- trigonal Sn₃S₄SeTe (P3m1, No. 156): GGA-PBEsol D(E) averaged from about 0.2 eV below to about 0.2 eV above EF 0.187 states/eV per atom
- tetragonal PbSrZr₂O₆ (P4/mmm, No. 123), pressure: 6 GPa: GGA-PBEsol cell volume per atom 13.7 Å^3/atom
- LiLa2NbO6 (P21/c), +0.5% uniaxial strain along [001]: r²SCAN cell volume per atom 12.9 Å^3/atom
- tetragonal ZrCo₂P₂ (I4/mmm, No. 139): GGA-PBEsol D(E) averaged from about 0.2 eV below to about 0.2 eV above EF 0.484 states/eV per atom, spin polarization near EF 0.33 %, maximum local spin moment 0.480 Bohr magnetons, magnetocrystalline anisotropy per atom (positive favours an easy axis over an easy plane) 0.027 meV per atom, volumetric magnetocrystalline anisotropy Kmc (positive for easy axis, negative for easy plane) 0.354 MJ/m³, atomic orbital magnetic moment (most magnetic element) 0.018 Bohr magnetons
- orthorhombic WTi₂IrO₈ (Cmm2, No. 35): r²SCAN lattice parameter a 6.622 angstrom, lattice parameter b 6.663 angstrom, lattice constant c 5.889 angstrom, ρ 7.666 g cm⁻³, average nearest-neighbor distance ⟨dNN⟩ 1.943 angstrom, d_min(Ti–first shell) 1.886 angstrom
- hexagonal ZrSSe (P6₃mc, No. 186): r2SCAN+rVV10 bulk elastic modulus 35 GPa
- orthorhombic Co₅Al₇ (Amm2, No. 38), [100]–[010] shear strain: +1.5%: HSE (remark: doubtful: the cells may be in different spin or electronic states, so their differences needn't come from the stated change) magnetic moment 0.49 μB/atom
- cubic ZrIr₇ (Fm3̄m, No. 225), +1% axial strain in the [110] direction: GGA-PBEsol D(E) averaged from about 0.2 eV below to about 0.2 eV above EF 0.741 states/eV per atom, strain energy 2.316 meV per atom, uniaxial tensile stress (negative in compression) 5.061 GPa
- trigonal NiCuAl₄ (P3m1, No. 156), -1% equibiaxial strain in (101̄0): SCAN+rVV10 D(E) averaged from about 0.2 eV below to about 0.2 eV above EF 0.312 states/eV per atom
- monoclinic Cd₂HgS₂Te (Cm, No. 8), pressure: 2 GPa: HSE cell volume per atom 27.6 Å^3/atom
- rhombohedral Sc₄RhCu₂Al (R3̄m, No. 166): GGA-PBEsol D(E) averaged from about 0.2 eV below to about 0.2 eV above EF 0.627 states/eV per atom
- monoclinic Co₂Mn₃ (C2/m, No. 12): AM05 (remark: not the ground state) magnetic moment 0.00 μB/atom